First-principles data

CrSb(PO<sub>4</sub>)<sub>2</sub> (P2<sub>1</sub>/m) | r²SCAN+U | hull distance: 83 meV per atom | calculated density: 3.99 g/cm³ | ΔE<sub>f</sub> with SOC: -2.210 eV/atom
C<sub>16</sub>H<sub>13</sub>BrN<sub>2</sub>O<sub>3</sub> (Cc) | r²SCAN + spin-orbit coupling | r2SCAN-calculated gap including spin-orbit effects: 2.52 eV
ScPdZnGa (F-43m) | r²SCAN | unscreened plasma energy of the conduction electrons: 4.81 eV | position of the lowest plasmon resonance: 13.94 eV | plasmonic quality factor −ε<sub>1</sub>/ε<sub>2</sub> at 633 nm: 0.61 | solar absorptance α<sub>s</sub> (opaque): 43 % | fraction of daylight transmitted by a 10-nm-thick film: 32 % | average imaginary part of the interband relative permittivity (800–2500 nm): 24
SbI2Br3Cl6 (C2/m) | r²SCAN+rVV10 | absolute value of the nuclear quadrupole coupling constant of iodine: 105 MHz | highest ν<sub>NQR</sub>(I): 29.0 MHz
Rb<sub>3</sub>GaF<sub>6</sub> (P2<sub>1</sub>/c) | r²SCAN | Ga–F nearest-neighbor distance: 1.90 Å | Rb–F nearest-neighbor distance: 2.68 Å
Dy6FeTe2 (P-62m) | r²SCAN+rVV10 | magnetic moment at the iron sites with 4f moments omitted: 2.46 μ_B
CuMg2GaS4 (I-42m) | r²SCAN | ratio of bulk to shear moduli (K/G): 2.63 | compressional wave velocity: 5.81 km/s | v<sub>t</sub>: 2.92 km/s | average sound velocity: 3.27 km/s | Debye temperature θ<sub>D</sub>: 355 K | theoretical minimum κ<sub>L</sub>: 0.86 W/m-K
Sc6GaSn2 (P-62m) | r²SCAN | wavelength of the reflectance dip: 410 nm | dip reflectivity R<sub>dip</sub>: 42 %
PdAu<sub>4</sub>Bi<sub>10</sub> (R-3m) | r²SCAN+rVV10 | bandgap calculated with spin–orbit coupling (SOC): 0.00 eV
ordered Zr<sub>0.5</sub>Ti<sub>0.5</sub>Au<sub>3</sub> (C2/m) | r²SCAN | average partial charge on zirconium by Bader partitioning: 1.88 e | average partial charge on titanium by Bader partitioning: 1.57 e | average partial charge on gold by Bader partitioning: -0.57 e
BaSrAuAl (R3m) | r²SCAN+rVV10 | plasma frequency ω<sub>p</sub>: 2.87 eV | rms electron group velocity at E<sub>F</sub>: 3.83 ×10⁵ m/s | resistivity–mean free path product (ρλ): 27.0 ×10⁻¹⁶ Ω m² | plasma frequency along the direction where it is lowest: 2.04 eV | highest plasma frequency ω<sub>p</sub> in any direction: 3.21 eV | product of resistivity and electron mean free path along the most favourable axis: 22.2 ×10⁻¹⁶ Ω m²
K<sub>2</sub>PbCu(NO<sub>2</sub>)<sub>6</sub> (Fmmm) | r²SCAN | electron effective mass m<sub>n</sub>* (density of states): 3.6 m0 | effective density of states in the conduction band at 300 K: 1.7e+20 cm^-3 | CB1–CB2 separation within the CBM spin channel: 1.01 eV | energy distance to the bottom of the conduction band of opposite spin: 0.93 eV | hole eff. mass: 1.4 m0 | density of states effective mass of holes: 1.4 m0